crystal	theory	Voigt–Reuss–Hill shear modulus [GPa]	Hill Young's modulus E_H [GPa]	energy relative to the P3m1 phase [meV per atom]	expt.
CuAu-type CuInTe2	PET-OMAD-S (machine-learned potential)	17.43	46.70	-44.83	CuInTe2 (chalcopyrite, I-42d): Young's modulus 64 GPa (ultrasound)